diamond (carbon), V_C-O_C, net spin 1 μB at charge +1 and 2 μB at charge 0 / r2SCAN (remark: may be a broken-symmetry spin state; such energies were too low in their lab check) / vertical emission energy for radiative electron capture at charge state +1: 2.98 eV / vertical optical transition energy for electron ionization at q = 0: 3.17 eV / vertical emission energy for radiative hole capture at charge state 0: 1.18 eV / E_opt (vertical), hole photoionization to the valence band from charge +1: 1.38 eV
H2O* dissociation to OH* + H* on (CH3)3CN/Mo(321) with 3.0 (CH3)3CN species/nm², 1.67 nm² cell / harmonic transition-state theory on RPBE//rev-vdW-DF2 (remark: the layer has a lower arrangement that the search missed; counts from the reactant's rearranged layer; the top may be too high, as its layer is in a higher form than the reactant's; the search may have missed a lower arrangement of the layer; any barrier to entering the layer is left out) / base-10 logarithm of the reaction probability per incident gas molecule at 300 °C, if not blocked by the layer: -6.9
Pca2_1 ZrO2 (101) slab in vacuum (12 cation layers), polar axis c, bare, faces named by its polarization as cut / r2SCAN+rVV10 (remark: not checked against measurements; the film left that phase as it relaxed, and what it became depends on the search) / effective coordination number (ECoN) of cation layer 2 from the positive polar face: 6.6
germanium, Pd_Ge, net spin 1 μB at charge -1 and 0 μB at charge -2 / DD-r2SCAN (remark: the spin is unsure; the carrier changes its orbital on the way; from an extrapolated curve; such barriers missed their lab check, and real ones can be far lower) / classical hole-capture energy barrier from the crossing of the configuration-coordinate curves, initial charge -2: 0.56 eV
hexagonal AlTi2C (P63/mmc, no. 194), argon trapped by the carbon vacancy, Ar next to 6 Ti, including the vacancy's formation, Ar taken from Ar gas, removed C referred to the pure element / r2SCAN (remark: not checked against measurements) / solution energy E_sol excluding zero-point energy: 8.81 eV / zero-point-corrected energy of solution ΔE_sol: 8.87 eV
cubic AlGa7As8 (F-43m, no. 216), F_i, an ordered alloy / r2SCAN / nearest-neighbour distance dNN of F (neighbour: Al), charge +1: 1.76 angstrom / nearest-neighbour distance dNN of F (neighbour: Al), charge -1: 1.82 angstrom
Ir at an Ti site in a-Ti47N33O20, mean over sites / RPBE on r2SCAN geometries (remark: not checked against measurements; a learned potential made the glass; some hops don't start from their lowest state; only 2 sites gave a value; sites were chosen for an easy hop of the host's atom) / Eb(solute–V_Ti), neighbouring pair, positive for attraction: -0.03 eV / vacancy-hop activation energy relative to Ti self-diffusion (migration barrier difference minus binding energy): 0.07 eV
the reaction Ni(tmeda)Cl2* → Ni(tmeda)Cl* + Cl* on Ni/Si-terminated NiSi(111) precovered with 2.6 N(CH3)2 per nm², 1.54 nm² cell, tmeda: tetramethylethylenediamine / harmonic transition-state theory on RPBE//rev-vdW-DF2 (remark: the barrier may be too high, as the path starts above the reactants' lowest state; any barrier to entering the layer is left out; may be too fast, as any rise to the separated fragments isn't counted; may be bound too weakly, as this method favours another spin) / base-10 logarithm of the reaction probability per incident gas molecule at 300 °C, if not blocked by the layer: -28.4
gaseous ZnEt(OSiMe3), name: ethyl(trimethylsiloxo)zinc / binary-encounter-Bethe (BEB) theory on G0W0 levels//ωB97X-D3(BJ) (remark: not checked against measurements) / total cross section for ionization by electron impact at 70 eV: 23.3 Å² / total cross section for ionization by electron impact at 100 eV: 22.9 Å² / total cross section for ionization by electron impact at 200 eV: 18.6 Å² / total cross section for ionization by electron impact at 500 eV: 11.3 Å² / total cross section for ionization by electron impact at 1000 eV: 7.01 Å²
4H-silicon carbide (P63mc, no. 186), Ti_Si-As_Si, 4H polytype, charge 0, spin 1/2, on the hexagonal site of Si and the quasi-cubic site of Si, about Cs symmetry, nucleus: Si with 4 C at 1.84 to 1.91 Å, 3.0 Å from the atom with the most spin / PBEsol on HSE06 geometries / net unpaired spin inside the atomic Voronoi polyhedron: 0.012 electrons
interstitial O atom near the interface of a HfO2 layer on Si(001), 0.6 Å into the Si from interface 2, the lower (001) face of Si against HfO2, bonded to 2 Si at charge 0, bonded to 1 Hf + 1 Si at charge -2 / HSE06 (remark: one site in one model; shallow levels aren't counted) / stable charge q for EV ≤ EF ≤ EC of Si: 0.00 e
magnesium oxide, Ti_Mg-Ga_Mg, charge 0, spin 1/2, about C2v symmetry, nucleus: Ga with 4 O at 2.08 to 2.24 Å, part of the defect, 2.62 Å from the atom with the most spin / r2SCAN on HSE06 geometries (remark: this charge is never the stable one; the isotropic part lacks core polarization; in a test radical the isotropic part was over 25% off the all-electron value) / Fermi contact term for ⁶⁹Ga: -1509 MHz / dipolar hyperfine coupling T(⁶⁹Ga) (A∥ = A_iso + 2T): 1.63 MHz
α-quartz SiO2(0001) carrying 9.7 F per nm², etch step (*O)2SiF2 + Cl(g) → (*O)SiClF2 + *O• (Cl• breaking the Si-O back bond, from the Si side), 1.44 nm² cell / transition-state theory on HSE06-D3(BJ)//r2SCAN+rVV10 with a CCSD(T) cluster correction (remark: this method missed its lab check on barriers; semilocal DFT tends to lower or remove radicals' barriers; without the halogen atom's spin-orbit coupling) / log10(rate/s⁻¹) per free site, from the gas at 1 Torr and 25 °C: -27.2 / log10(rate/s⁻¹) per free site, from the gas at 1 Torr and 250 °C: -13.6 / log10(rate/s⁻¹) per free site, from the gas at 1 Torr and 600 °C: -6.2
bare Cu(111), I atom (bonded to H, and to Cu of the surface) of intact adsorbed HI, coverage 1.14 per nm² / r2SCAN+rVV10 (remark: at best metastable, as a reacted form is lower) / bond distance R(I–H): 1.63 angstrom / iodine–copper bond distance to the surface: 2.73 angstrom / vertical offset Δz from the highest non-H atom of the pre-adsorption surface: 2.8 angstrom
N on C's site with added H near the interface of nitrided SiO2 on the polar faces of 4H-SiC, 3.8 Å into the 4H-SiC from interface 1, the Si face, (0001), of 4H-SiC against nitrided SiO2 / TASK (remark: one site in one model; its depth differs with its charge; the same calculation in HSE06 missed its lab check) / Fermi level above the 4H-SiC VBM at which charge states +2 and 0 have equal formation energy: 1.08 eV
gas-phase reaction Si(CH3)3(N(CH3)2) + SiCl(OSiH3)3 → SiCl(CH3)3 + Si(OSiH3)3(N(CH3)2), second reactant: a molecular model of a chloride; surface modeled: silica / transition-state theory with Eckart tunneling on PBE0-D3(BJ)//ωB97X-D3(BJ) (remark: not checked against measurements; part of the path wasn't followed, so the barrier may be higher) / decadic logarithm of the reaction rate constant in cm³ per molecule per second at 100 °C in the high-pressure limit: -32.7 / decadic logarithm of the reaction rate constant in cm³ per molecule per second at 200 °C in the high-pressure limit: -29.7 / decadic logarithm of the reaction rate constant in cm³ per molecule per second at 300 °C in the high-pressure limit: -27.7 / decadic logarithm of the reaction rate constant in cm³ per molecule per second at 400 °C in the high-pressure limit: -26.2
the gas-phase ion-pair formation e⁻ + MgH(NEt2) → MgH⁻ + NEt2⁺ (rearranged) + e⁻ / PBE0-D3(BJ)//ωB97X-D3(BJ) (remark: not checked against measurements) / 0 K thermochemical threshold energy: 7.23 eV
layered hexagonal (held flat) Al0.75Sc0.25N with O on 6.25% of the anion sites and compensating vacancies on 2.08% of the cation sites, clamped to the wurtzite phase's (0001) plane at +1% biaxial strain, one quasi-random Al35Sc12N45O3 cell / r2SCAN+rVV10 / effective coordination number of oxygen: 2.6 / average bond length of O: 1.870 angstrom
Al(CH3)3 adsorbed on the mixed aluminum/rhodium-terminated (110) face of RhAl already covered with 3.0 CH2CHCH2 species per square nanometer, 1.01 nm² cell / rev-vdW-DF2 / smallest bond length between Al of the adsorbate and Rh of the surface: 2.52 angstrom / shortest bond between an Al atom of the adsorbate and an Al atom of the surface: 3.00 angstrom / smallest bond length between C of the adsorbate and Rh of the surface: 2.23 angstrom / maximum Al–C bond distance in the adsorbate: 2.32 angstrom / Al-H bond length of the adsorbed species: 1.96 angstrom
silicon, Ga_Si-Au_Si, charge +1, spin 1/2, about Cs symmetry, nucleus: Si with 4 Si at 2.33 to 2.36 Å, 6.14 Å from the atom with the most spin, mean of 2 alike / PBEsol on HSE06 geometries / net unpaired spin inside the atomic Voronoi polyhedron: 0.026 electrons
β-Si3N4(0001) with 6.0 NH2 and 6.0 NH per nm², reaction N-H* + Si(OMe)4 → N-Si(OMe)3* + MeOH (first ligand exchange), 1.50 nm² cell / HSE06-D3(BJ)//r2SCAN+rVV10 / lowest unoccupied orbital energy of the slab on the vacuum scale after the step, once any gaseous product has left: -0.79 eV
Ta-doped rutile GeO2 (P42/mnm) with 2.08% of the Ge sites substituted (7.5×10²⁰ cm⁻³), periodic array of neutral dopants, at the undoped r2SCAN lattice, no spin-orbit coupling / LAK on r2SCAN geometries (remark: not checked against measurements; dopant states pin the Fermi level, so the carrier count is an estimate) / energy change from undoped to doped crystal for the lowest majority-spin sublevel of the conduction band minimum: 0.075 eV / spectral weight carried by the lowest component of the split majority-spin conduction band edge: 86 % / doping-induced shift of the second-lowest sublevel of the split conduction band edge (majority spin): 0.205 eV / spectral weight of the second-lowest level into which the conduction band edge splits, majority spin: 12 %
CH3CH2I adsorbed on Ir(111) with an I precoverage of 4.8 nm⁻², 1.03 nm² cell / rev-vdW-DF2 (remark: this method missed its lab check on clean surfaces) / energy of adsorption (negative = exothermic): -0.59 eV / adsorption energy difference from the bare surface (positive if weaker): 0.58 eV
uncovered amorphous HfO2 surface, ligand transfer O* + CF4 → O-CF3* + F*, which hands F to a top Hf atom (originally bonded to 5 O), 1.19 nm² cell / r2SCAN+rVV10 (remark: one patch of a glass that a learned potential made) / zero-point energy correction to the activation barrier, relative to the adsorbed state: -0.03 eV / zero-point energy correction to the transition-state energy, relative to the separated reactants: -0.01 eV / zero-point vibrational energy correction to the adsorption energy before reaction: 0.02 eV / ΔZPE of reaction (separated reactants → product): 0.03 eV
metathesis reaction CuI + SiCl4 → CuCl + SiCl3I in the gas phase / r2SCAN-D4//ωB97X-D3(BJ) (remark: not checked against measurements) / ΔrH(298 K): 62.9 kJ mol⁻¹
metal-insulator-metal stack (amorphous HfO2, Ti3AlC(001) electrodes), added F atom (bonded to 1 Al at 1.95 Å and 2 Hf at 2.28 to 2.30 Å; 1.8 Å into the amorphous HfO2 from the electrode's outer plane) at F on O's site (1.8 Å into the amorphous HfO2 from the electrode's outer plane) in a stack / PBEsol ΔSCF on r2SCAN geometries (remark: atoms' shifts narrowly missed their lab check; one small model of the interface; the stack's own moments are left out; the oxide's binding energies are probably too high) / F 1s BE (vs. EF, calibrated to one measured line): 686.51 eV
reaction [Mn(C2H8N2)(H2O)4]²⁺ ⇌ [Mn(C2H8N2)(OH)(H2O)2]⁺ + H2O + H⁺ in aqueous solution, ligand, in any protonation state: ethylenediamine / ωB97M-V/SMD//B3LYP-D4 with no outer waters and a literature proton hydration energy (remark: this method missed its lab check; the method's mean absolute error on like measurements is 4.1 log units) / −log₁₀ Ka (T = 25 °C): 10.1 / standard Gibbs free energy of reaction at 25 °C: 57.8 kJ mol⁻¹
dissociation of adsorbed Si2H6 into adsorbed SiH3SiH2 and H on Cl-covered, Si-terminated tetragonal WSi2(112) (8.0 Cl nm⁻²), 1.24 nm² cell / RPBE//rev-vdW-DF2 (remark: the surface itself rearranges; the layer has a lower arrangement that the search missed; the saddle has no imaginary mode on a rigid slab; may include a further rebuilding of the surface; the reactant is unbound in this method, so this means little) / barrier height from the adsorbed reactant to the transition state: 1.50 eV
alpha-Al2O3 (R-3c), Ca on Al's site next to Ga on Al's site, charge 0, spin 1/2, about C1 symmetry / HSE06 / total spin-up minus spin-down population of the Al atoms: -0.01 electrons / total spin-up minus spin-down population of the Ca atoms: 0.01 electrons / total spin-up minus spin-down population of the Ga atoms: -0.01 electrons / total spin-up minus spin-down population of the O atoms: 1.01 electrons
aqueous cleavage of the Si-Si bond of SiH2-Si on an edge of a ten-atom silicon cage capped with H, as on a (100) face (a cluster model of silicon), by HF with H3O⁺, 3 further explicit waters, etchant at 1 mol/L, its parts already together, direct path with no adduct / ωB97M-V/SMD//B3LYP-D4 (remark: this method missed its lab check) / ΔE_elec of the reactant complex vs. separated reactants: -24.3 kJ mol⁻¹ / electronic energy of the transition state relative to the separated reactants (Si-F forms, Si-Si breaks and 4 H transfers): 70.1 kJ/mol / electronic energy change from the isolated reactants to the product complex: -86.7 kJ mol⁻¹
interstitial O near the interface of amorphous ZrO2 on amorphous SiO2, 0.6 Å into the amorphous ZrO2 from interface 1, bonded to 2 O at charge +2, bonded to 2 Si + 1 Zr at charge -2, Fermi level at the VBM of amorphous ZrO2, against O2 molecules / HSE06 (remark: one site in one model; its depth differs with its charge; not checked against measurements) / ΔEf, charge state +2: -0.77 eV
the reaction NH* + O* → OH* + N* on Co/Si-terminated CoSi2(110) / optB88-vdW//rev-vdW-DF2 (remark: not checked against measurements) / ΔE_rxn (species adsorbed separately): 1.48 eV